Computed values

HBr* on W(110)
functional: RPBE//rev-vdW-DF2
remark: the same calculation in rev-vdW-DF2 missed its lab check
adsorption energy (negative if bound): 0.00 eV

AlEt3 adsorbed on Ru(0001), with a full layer of H in fcc hollows, molecular adsorption, coverage 0.99 nm⁻²
functional: vdW-DF2
remark: not checked against measurements; counts from the monomer, though the vapour can be largely dimers
adsorption energy (negative if bound): -0.69 eV

SiPh(OMe)3 adsorbed on amorphous Si2N2O with 1.7 NH2, 3.4 OH and 3.4 NH per nm², molecular adsorption, coverage 0.85 nm⁻²
functional: HSE06-D3//r2SCAN+rVV10
remark: not checked against measurements; one small patch, and a learned potential made the glass; the surface is metastable, as it has a lower form
adsorption energy (negative if bound): -1.12 eV

SF6 on 4H-SiC(0001) terminated by one OH group per surface Si atom, molecular adsorption, coverage 1.02 nm⁻²
functional: HSE06-D3//r2SCAN+rVV10
remark: not checked against measurements; an idealized termination
adsorption energy (negative if bound): -0.20 eV

NH3 adsorbed on chlorinated rutile TiO2(110), with 2.6 terminal Cl and 2.6 bridging Cl per nm², coverage 0.87 per nm², intact
functional: RPA+rSE@PBEsol//r2SCAN+rVV10
remark: not checked against measurements; depends on the slab's thickness
adsorption energy (negative if bound): -1.65 eV

Al(iBu)3 adsorbed on hydroxylated α-Al2O3(0001), with 15.3 bridging OH per nm², molecular adsorption, coverage 0.73 nm⁻²
functional: RPBE-D3//r2SCAN+rVV10
remark: not checked against measurements
adsorption energy (negative if bound): -1.73 eV

SiH4 adsorbed on the clean m-HfO2(-111) surface, molecular adsorption, coverage 0.76 nm⁻²
functional: r2SCAN+rVV10
remark: not checked against measurements; at best metastable, as a reacted form is lower in r2SCAN+rVV10
adsorption energy (negative if bound): -0.80 eV

trisilylamine adsorbed on Si0.5Ge0.5(100)-(2×1), with one Cl on each dimer atom, molecular adsorption, coverage 0.82 nm⁻²
functional: HSE06-D3//r2SCAN+rVV10
remark: not checked against measurements; one random arrangement of the alloy; at best metastable, as a reacted form is lower in r2SCAN+rVV10
adsorption energy (negative if bound): -0.45 eV

AlMe2(OiPr) adsorbed on hydroxylated hexagonal La2O3(0001), with 10.0 OH per nm², coverage 0.83 per nm², intact
functional: r2SCAN+rVV10
remark: not checked against measurements; one of several forms of this termination; counts from the monomer, though the vapour can be largely dimers; the surface is metastable, as it has a lower form
adsorption energy (negative if bound): -2.96 eV

hexafluoroacetylacetone (enol) adsorbed on amorphous InGaZnO4 with 6.9 OH per nm², molecular adsorption, coverage 0.86 nm⁻²
functional: ωB97M-V//r2SCAN+rVV10
remark: not checked against measurements; one small patch, and a learned potential made the glass; the surface is metastable, as it has a lower form; at best metastable, as a reacted form is lower in r2SCAN+rVV10; a bond of the surface opens
adsorption energy (negative if bound): -1.61 eV

H2* on Cl-precovered Rh(111), 4.0 Cl nm⁻², surface cell area 1.01 nm²
functional: optB88-vdW//rev-vdW-DF2
remark: the same calculation in rev-vdW-DF2 missed its lab check on clean surfaces
adsorption energy (negative if bound): -0.25 eV

H2O adsorbed on OH-terminated amorphous Ta2O5 (4.7 OH nm⁻²), molecular adsorption, coverage 0.79 nm⁻²
functional: HSE06-D3//r2SCAN+rVV10
remark: not checked against measurements; one small patch, and a learned potential made the glass; the surface is metastable, as it has a lower form
adsorption energy (negative if bound): -0.71 eV

AlMe3 adsorbed on Si(100)-(2×1), with one OH and one H on each dimer, and every OH on the same side of the row, molecular adsorption, coverage 0.85 nm⁻²
functional: RPA+rSE@PBEsol//r2SCAN+rVV10
remark: not checked against measurements; counts from the monomer, though the vapour can be largely dimers; at best metastable, as a reacted form is lower in r2SCAN+rVV10
adsorption energy (negative if bound): -1.28 eV

CHF3 adsorbed on a free monolayer of MoS2, coverage 0.72 per nm², intact
functional: HSE06-D3//r2SCAN+rVV10
remark: not checked against measurements
adsorption energy (negative if bound): -0.19 eV

clean beta-phase Ga2O3(010) substrate after H2O adsorption, molecular adsorption, coverage 0.73 nm⁻²
functional: RPA@PBEsol//r2SCAN+rVV10
remark: the surface is metastable, as it has a lower form
adsorption energy (negative if bound): -1.51 eV

InMe3 adsorbed on amorphous SiO2 with 4.1 Si-CH3 per nm², molecular adsorption, coverage 0.69 nm⁻²
functional: RPBE-D3//r2SCAN+rVV10
remark: not checked against measurements; one small patch, and a learned potential made the glass; at best metastable, as a reacted form is lower in r2SCAN+rVV10
adsorption energy (negative if bound): -0.60 eV